Simulation summary

DFT (LDA) run on Ba2IrO4 in I4/mmm, +1.6% biaxial strain in the (100) plane finished: density of states within about 0.2 eV of the Fermi energy = 0.538 states/eV per atom
mBEEF run on AlTaNi2 in P4/mmm finished: density of states within about 0.2 eV of the Fermi energy = 0.617 states/eV per atom, mean Fermi velocity ⟨vF⟩ = 5.176 10⁵ m/s
mBEEF run on NiAs-type AlAs finished: density of states within about 0.2 eV of the Fermi energy = 0.133 states/eV per atom
SCAN run on HfAuAg4 in F-43m, cubic finished: density of states within about 0.2 eV of the Fermi energy = 0.509 states/eV per atom
DFT (LDA) run on Sc2YB2N5 in R3m, rhombohedral, under 1.5 GPa finished: density of states within about 0.2 eV of the Fermi energy = 0.457 states/eV per atom
WC run on Ti2Al2C3 in C2/m, monoclinic, [001]–[010] shear strain: +4.5% finished: density of states within about 0.2 eV of the Fermi energy = 0.385 states/eV per atom
DFT (LDA) run on CuZr2Sb3 in P-4m2, tetragonal, +2% biaxial strain parallel to (001), zero out-of-plane strain finished: density of states within about 0.2 eV of the Fermi energy = 0.532 states/eV per atom, strain energy Es = 12.35 meV per atom, mean in-plane stress σ∥ (positive = tensile) = 4.542 GPa
MS0 run on Zr4N5 in I4/m, +1.6% biaxial strain in the (001) plane, other dimensions held finished: density of states within about 0.2 eV of the Fermi energy = 0.208 states/eV per atom
r²SCAN-L run on LiYbGa in P-6m2, hexagonal finished: density of states within about 0.2 eV of the Fermi energy = 0.650 states/eV per atom
DFT-PBEsol run on Cu2Ag in C2/m, monoclinic finished: density of states within about 0.2 eV of the Fermi energy = 0.294 states/eV per atom, relative energy vs. the P63/mmc polymorph = -111.4 meV per atom
MS-PBEl run on K4Au4SnSi in C2, monoclinic finished: density of states within about 0.2 eV of the Fermi energy = 0.244 states/eV per atom
rev-vdW-DF2 run on In2AgAu3Sn3 in P3m1 (remark: doubtful) finished: density of states within about 0.2 eV of the Fermi energy = 0.303 states/eV per atom